First-principles data

- C3 N3 Rh1 Sr3 [P63/m]: r²SCAN magnetic moment 0.0 μB/atom
- Ge15 O48 Sn8 V1 [P1]: r²SCAN (remark: the magnetic order is undecided) magnetic moment 0.0 μB/atom
- Pt2 Si1 U1 [Cmcm]: r²SCAN formation energy -0.9 eV/atom
- Cu28 La3 O48 Y1 [Fm-3]: r2SCAN+U density 6.55 g/cm³, energy above competing phases 88 meV/atom